DFT results

InAsO$_{4}$·H$_{2}$O [P$\bar{1}$] | DFT (r2SCAN) (remark: without LO-TO splitting) | highest Γ-point phonon frequency 3385 cm-1
BiSr$_{3}$As [Pmmn], electron carriers | r²SCAN + SOC (remark: The undoped crystal's own electrons and holes change the coefficient by 10 μV/K or more up to 10¹⁸ per cm³ at 900 K, and the second set's often at heavier doping and lower temperature too. Those values hang on the gap, and on giving electrons and holes the same relaxation time. r2SCAN usually makes a gap too narrow. HSE06 gives these bands a gap of 0.89 eV) | maximum power factor per unit relaxation time (PF/τ) at 300 K 17 ×10¹⁰ W/(m K² s) | maximum power factor per unit relaxation time (PF/τ) at 600 K 39 ×10¹⁰ W/(m K² s) | maximum power factor per unit relaxation time (PF/τ) at 900 K 53 ×10¹⁰ W/(m K² s)
Sn$_{3}$Ca$_{9}$N$_{2}$ [P$\bar{3}$m1], at 600 kelvin | DFT (r2SCAN) | size of cubic forces relative to harmonic forces in per cent for classical thermal motion 23 | percentage share of four-phonon interactions in the scattering of heat-conducting phonons 16 | percent of lattice heat conduction due to interband phonon tunneling 16
KSi2BO6 [P212121] | DFT (r2SCAN) | largest component of the Pockels tensor 0.26 pm/V | maximum electro-optic figure of merit n³r 1.01 pm/V | maximum n³r/ε with ε along the applied field 0.18 pm/V
SnGeSi2 [I-42d], electrons | HSE06 + SOC | maximum S²σ/τ at 300 K for abs(S) ≥ 100 μV/K 15 ×10¹⁰ W/(m K² s) | maximum S²σ/τ at 600 K for abs(S) ≥ 100 μV/K 71 ×10¹⁰ W/(m K² s)
Mn$_{2}$YGe$_{2}$ [I4/mmm] | DFT (r2SCAN) | linear thermal expansion coefficient α$_{a}$ at 300 K 12.9 ppm/°C | b-axis CTE at 300 K 12.9 ppm/°C | c-axis CTE at 300 K 14.6 ppm/°C
GaFeMn$_{2}$O$_{6}$ [P1] | r²SCAN+U and HSE06 (remark: signs depend on the cell's orientation) | e$_{11}$ component of the piezoelectric stress tensor 0.02 C m⁻² | e$_{12}$ component of the piezoelectric stress tensor -0.04 C m⁻² | e$_{13}$ component of the piezoelectric stress tensor 0.01 C m⁻² | e$_{14}$ component of the piezoelectric stress tensor -0.04 C m⁻² | e$_{15}$ component of the piezoelectric stress tensor -0.72 C m⁻² | e$_{16}$ component of the piezoelectric stress tensor 0.30 C m⁻²
Cr$_{2}$Sr$_{5}$N$_{6}$ [C2/c] | DFT (r2SCAN) | √⟨u²⟩ per Cartesian component for Sr at 298 K 0.098 Å | √⟨u²⟩ per Cartesian component for Cr at 298 K 0.071 Å | √⟨u²⟩ per Cartesian component for N at 298 K 0.097 Å
CeNa$_{2}$S$_{3}$ [C2/m], at 300 kelvin | DFT (r2SCAN) | upper cut-off frequency enclosing 50% of the integrated spectral thermal conductivity κ(ω) for 100 nm grains 58 cm-1 | upper cut-off frequency enclosing 90% of the integrated spectral thermal conductivity κ(ω) for 100 nm grains 146 cm-1
ZnCa$_{2}$Sb$_{2}$ [Ibam], at 300 kelvin | r²SCAN+rVV10 | lattice thermal conductivity (k$_{L}$) 2.1 W/m-K | κ$_{lat}$ without phonon-isotope scattering 2.1 W/m-K | lattice contribution to the thermal conductivity with 100 nm grains 1.3 W/m-K | phonon thermal diffusivity 1.4 mm²/s | C$_{V}$ 1.43 MJ/(m³ K) | heat-capacity-weighted anharmonic linewidth (% of frequency) 2.2
Ir3DyB2 [#191] | r²SCAN + SOC (remark: The undoped crystal's own electrons and holes change the coefficient by 10 μV/K or more up to 10²¹ per cm³ at 300 K, up to 10²¹ at 600 K and up to 10²¹ at 900 K, and the second set's often at heavier doping and lower temperature too. Those values, of which some even have their sign reversed, hang on the overlap, and on giving electrons and holes the same relaxation time. r2SCAN can close a real gap. In the DFT code and without spin-orbit coupling, HSE06 gives these bands no gap) | number density of carriers of each sign without doping at 300 K 2.5e+21 per cm³ | number density of carriers of each sign without doping at 600 K 2.7e+21 per cm³ | number density of carriers of each sign without doping at 900 K 2.8e+21 per cm³
V$_{5}$CdRb$_{4}$O$_{15}$Cl [P4] | DFT (r2SCAN) | highest LO frequency of the IR-active modes 1052 cm-1
Mg$_{17}$Ba$_{2}$ [R$\bar{3}$m] | DFT (r2SCAN) | √⟨u²⟩ per Cartesian component for Ba at 298 K 0.108 Å | √⟨u²⟩ per Cartesian component for Mg at 298 K 0.124 Å
Cu$_{8}$BaAs$_{4}$ [I4/m] | DFT (PBEsol) | phonon energy ħω below which 50% of the resistivity ρ(77 K) arises 11 meV
BiBaAsO$_{6}$ [P312], at 600 kelvin | DFT (r2SCAN) | frequency ω at which the normalized cumulative κ$_{L}$ reaches 50% 56 cm-1 | frequency ω at which the normalized cumulative κ$_{L}$ reaches 90% 150 cm-1
LaGa$_{3}$B$_{4}$O$_{12}$ [R32], p-type carriers | r²SCAN + SOC (remark: The holes are so heavy that they may hop rather than move in bands, which the calculation assumes) | thermoelectric power at 300 K and a carrier density of 1e+18 cm⁻³ 748 μV K⁻¹ | thermoelectric power at 300 K and a carrier density of 1e+19 cm⁻³ 550 μV K⁻¹ | thermoelectric power at 300 K and a carrier density of 1e+20 cm⁻³ 353 μV K⁻¹ | thermoelectric power at 300 K and a carrier density of 1e+21 cm⁻³ 164 μV K⁻¹
CrAsSe [P2$_{1}$3] | DFT (r2SCAN) | √⟨u²⟩ per Cartesian component for Cr at 0 K 0.041 Å | √⟨u²⟩ per Cartesian component for As at 0 K 0.039 Å | √⟨u²⟩ per Cartesian component for Se at 0 K 0.038 Å
copper metavanadate [P$\bar{1}$] | PBEsol+U | highest LO frequency of the IR-active modes 1001 cm-1
AlIr$_{5}$Mg$_{2}$B$_{2}$ [P4/mbm], electron carriers | r²SCAN + SOC (remark: The undoped crystal's own electrons and holes change the coefficient by 10 μV/K or more up to 10²¹ per cm³ at 300 K, up to 10²¹ at 600 K and up to 10²¹ at 900 K, and the second set's often at heavier doping and lower temperature too. Those values, of which some even have their sign reversed, hang on the overlap, and on giving electrons and holes the same relaxation time. r2SCAN can close a real gap) | thermoelectric power at 900 K and a carrier density of 1e+18 cm⁻³ 12 μV K⁻¹ | thermoelectric power at 900 K and a carrier density of 1e+19 cm⁻³ 12 μV K⁻¹ | thermoelectric power at 900 K and a carrier density of 1e+20 cm⁻³ 12 μV K⁻¹ | thermoelectric power at 900 K and a carrier density of 1e+21 cm⁻³ 13 μV K⁻¹
TaGaBa$_{2}$O$_{6}$ [Fm$\bar{3}$m] | DFT (r2SCAN) | ΔE$_{f}$ -3.01 eV per atom
lanthanum fluorosulfide [P6$_{3}$/mmc] | DFT (r2SCAN) | √⟨u²⟩ per Cartesian component for La at 0 K 0.035 Å | √⟨u²⟩ per Cartesian component for S at 0 K 0.054 Å | √⟨u²⟩ per Cartesian component for F at 0 K 0.062 Å
ordered Ba$_{0.5}$Sr$_{0.5}$Te [R$\bar{3}$m], p-type carriers | HSE06 + SOC | maximum power factor per unit relaxation time (PF/τ) at 300 K 5.7 ×10¹⁰ W/(m K² s) | maximum power factor per unit relaxation time (PF/τ) at 600 K 16 ×10¹⁰ W/(m K² s) | maximum power factor per unit relaxation time (PF/τ) at 900 K 29 ×10¹⁰ W/(m K² s)
PuSrO$_{4}$ [C2/m] | DFT (r2SCAN) (remark: without LO-TO splitting) | highest Γ-point phonon frequency 653 cm-1
MoFeLiO$_{4}$Cl [P2$_{1}$/m] | r²SCAN+U | magnetization M 0.00 μ_B/atom